Calculated properties

GAM predicts that the (11-20) surface plane of ScTiSnN [P63mc] (film 7.9 angstroms in thickness) (remark: doubtful: it includes the strain energy of another functional's geometry) has a surface energy of 1.53 J/m2. HISS predicts that the (110) surface plane of ordered AlP0.5As0.5 [I-42d] (film 7.9 angstroms in thickness) has a computed smallest direct gap of 2.555 eV. r2SCAN+D3(BJ)-ATM predicts that ZrTiS2Se2 [Cm] (remark: doubtful: it includes the strain energy of another functional's geometry) has an energy of mixing from ZrSSe and TiSSe in the P63mc structure of 21.78 meV/atom. HSE06 gives the (001) surface plane of Cu2In [Cmcm] (film 10.7 angstroms in thickness) (remark: doubtful) a work function of 4.48 eV. r2SCAN+D3(BJ)-ATM+SOC predicts that a neutral vacancy on the Pt sublattice (site 2 of 4) in CaLa3Pt8 [R3m] (48 atoms/cell) has a density of states within about 0.4 eV of the Fermi level of 0.510 states/eV per atom. PBEsol gives a Co-for-Pd substitution in Ba2Pd6AuB [R-3m] (on 1 of 24 sublattice sites) a density of states within about 0.4 eV of the Fermi level of 0.358 states/eV per atom, a spin polarisation near the Fermi level of -23.38 %, a net spin moment of the cell of 1.136 μB and a largest spin moment on one atom of 1.273 μB. PET-OMAD-S (machine-learned potential) predicts that neutral H in an interstitial position in hR6-CaSi2 (24-atom host supercell, Si-rich regime) has a formation energy of 0.21 eV. r2SCAN gives the (101) surface of Nb2Cu [I4/mcm] (9.5 Å film) a surface energy of 2.43 J/m2.